First-principles data

Q: What does r²SCAN give for a substitutional nickel impurity at the iron site (NiFe) (next to 4 Al and 8 Fe) in ordered Fe3Ga0.5Al0.5 in P4/mmm (dopant: Ni, 8.33%)?
A: The lattice parameter along the a axis is 3.583 Å, the c is 7.487 Å, the mean dopant–neighbour distance over the 12 closest atoms is 2.569 Å and the change in average atomic volume is -0.548 %.